Computed values

orthorhombic ZrTi3Ru4 in Pmmm, orthorhombic by r²SCAN → elastic constant (C11) 416 GPa, elastic constant (C12) 115 GPa, elastic constant (C13) 117 GPa, elastic constant (C22) 354 GPa, elastic constant (C23) 181 GPa, elastic constant (C33) 351 GPa
triclinic C13H18N4O2 in P-1, triclinic by r2SCAN+rVV10 → volume 8 Å³ per atom
monoclinic ZnCrP2O7 in P2_1/c, monoclinic by r2SCAN+U → distance to the next valence band of its spin 0.00 eV
orthorhombic Hf4CuGa3 in Pmm2, orthorhombic by r²SCAN → absorption of a small sphere in water (400 to 700 nm) 20 μm²/μm³, absorption of a small sphere in water (700 to 1350 nm) 6.7 μm²/μm³
Na5Co2S5 in I4mm by r2SCAN+SOC → orbital moments (spins along c, Co) 0.087 μB, orbital moments (spins along a, Co) 0.078 μB
monoclinic Na3IrCl7 in Cm, monoclinic by r2SCAN+rVV10 → electron mass (along b) 5.7 m_e, electron mass (at 13° from the normal to the bc plane) 6.6 m_e, electron mass (at 13° from c) 21 m_e
SrPd4As3 in P4/mmm by r²SCAN → permittivity at 633 nm (ε1) -0.54, permittivity at 633 nm (ε2) 15
NiCu in Cmmm by r²SCAN → states at the Fermi level per eV per atom of its element (Ni 3d) 0.93, states at the Fermi level per eV per atom of its element (Cu 3d) 0.11
trigonal Ta3C2 in P-3m1, trigonal by r²SCAN → formation energy -0.7 eV per atom
hexagonal BaHfAu2Ga2 in P-6m2, hexagonal by r²SCAN → unscreened plasma energy of free electrons 3.23 eV, least unscreened plasma energy over polarisations 1.84 eV, lowest plasmon 11.95 eV, sunlight absorbed by an opaque piece 50 %, daylight through a 10 nm film 29 %, width of hyperbolic range 0.00 eV
hexagonal Hf2Co12Si7 in P-6, hexagonal by r²SCAN → nearest neighbours (Co–Si) 2.18 Å, nearest neighbours (Hf–Si) 2.81 Å
orthorhombic Sr3Rh2Zn9 in Immm, orthorhombic by r²SCAN → reflectance (450 nm) 53 %, reflectance (550 nm) 64 %, reflectance (633 nm) 66 %, reflectance (650 nm) 66 %